Calculated properties

Within r²SCAN, tetragonal Ni$_{2}$Zn$_{5}$ (P4/mbm) is found to have a rigidity modulus of 45.1 GPa, an E of 121 GPa, a Poisson's ratio (μ) of 0.34, a mass density of 8.04 g/cm³, a K of 127 GPa and a universal anisotropy of 2.1.
Within r²SCAN, Fe3Pd12Ga (P4/mmm) is found to have a rigidity modulus of 65.4 GPa, an E of 176 GPa, a Poisson's ratio (μ) of 0.34, a mass density of 10.9 g/cm³, a K of 184 GPa and a universal anisotropy of 0.81.